Calculated properties

We ran optB88-vdW//r2SCAN+rVV10 on a full inhibitor layer of (dimethylamino)dimethyl(octyl)silane (bound by SiMe2(nOct)(NMe2) + H* → SiC10H23* + C2H7N) on a-SiO2 (4.1 OH/nm²) (inhibitor coverage 2.8 nm⁻² (molecules), 1.45 nm² cell) (remark: r2SCAN+rVV10 missed its lab check on layers' densities and losses; one patch of a glass that a learned potential made; the slab has a lower form) and found that its mean energy of reaction per molecule is -1.49 eV and its reaction energy for re-adsorption of the most weakly bound molecule is -1.68 eV. We ran RPBE//r2SCAN+rVV10 on a full inhibitor layer of N,N-dimethylaniline (bound by PhNMe2 → C8H10N* + ½ H2) on Mo (110), bare (inhibitor coverage 2.0 nm⁻² (molecules), 1.54 nm² cell) (remark: r2SCAN+rVV10 missed its lab check on layers' densities and losses) and found that its mean energy of reaction per molecule is -0.28 eV and its reaction energy for re-adsorption of the most weakly bound molecule is 0.35 eV. We ran optB88-vdW//r2SCAN+rVV10 on a full inhibitor layer of imidazole (bound by imidazole + OH* → C3H3N2* + H2O) on a-HfO2 (6.7 OH/nm²) (inhibitor coverage 3.3 nm⁻² (molecules), 1.19 nm² cell) (remark: r2SCAN+rVV10 missed its lab check on layers' densities and losses; one patch of a glass that a learned potential made; the full layer is unfavourable at 200 °C and 100 Pa) and found that its mean energy of reaction per molecule is 0.21 eV and its reaction energy for re-adsorption of the most weakly bound molecule is 0.42 eV. When a full inhibitor layer of ethanol (bound by EtOH + OH* → C2H5O* + H2O) on amorphous Al2O3 with 7.2 OH per nm² (1.11 nm² cell, 5.4 molecules per nm²) is calculated with rev-vdW-DF2//r2SCAN+rVV10 (remark: r2SCAN+rVV10 missed its lab check on layers' densities and losses; one patch of a glass that a learned potential made; the slab has a lower form), the mean energy of reaction per molecule is -0.05 eV and the reaction energy for re-adsorption of the most weakly bound molecule is 0.10 eV. We ran rev-vdW-DF2//r2SCAN+rVV10 on a full inhibitor layer of ethanethiol (bound by EtSH + NH2* → C2H5S* + NH3) on amorphous Si3N4 with 4.3 NH2 and 4.3 NH per nm² (1.16 nm² cell, 3.4 molecules per nm²) (remark: r2SCAN+rVV10 missed its lab check on layers' densities and losses; one patch of a glass that a learned potential made; the slab has a lower form; this layer may not form) and found that its mean energy of reaction per molecule is -0.22 eV and its reaction energy for re-adsorption of the most weakly bound molecule is -0.16 eV. When a full inhibitor layer of phenol (bound by phenol → C6H5O* + ½ H2) on W (110), bare (inhibitor coverage 2.7 nm⁻² (molecules), 1.48 nm² cell) is calculated with RPBE//r2SCAN+rVV10 (remark: r2SCAN+rVV10 missed its lab check on layers' densities and losses), the mean energy of reaction per molecule is -0.96 eV and the reaction energy for re-adsorption of the most weakly bound molecule is 0.15 eV.